- ThRu$_3$C (#221): DFT (r2SCAN) 2p orbital population per C atom (occupied states) 3.1, occupied C 2p band centre relative to E$_F$ -5.57 eV
- Ti$_3$Mn$_2$Ga (#123): DFT (r2SCAN) (remark: metallic, and in good metals electrons carry most of the heat) ratio of bulk to shear moduli (K/G) 2.13, longitudinal wave velocity 6.48 km s⁻¹, transverse sound velocity 3.48 km s⁻¹, Debye sound velocity v$_D$ 3.89 km s⁻¹, Debye temperature θ$_D$ 482 K, amorphous limit of the lattice thermal conductivity 1.3 W/(m K)
- Hf$_3$Zr$_6$N (#36): DFT (r2SCAN) C$_{11}$ 193 GPa, C$_{12}$ 74.2 GPa, C$_{13}$ 66.1 GPa, C$_{22}$ 193 GPa, C$_{23}$ 66.9 GPa, C$_{33}$ 197 GPa
- BiSb$_2$ (#164): r²SCAN+rVV10 real relative permittivity (n² − k²) at 633 nm -8.2, imaginary part of the dielectric function at 633 nm 45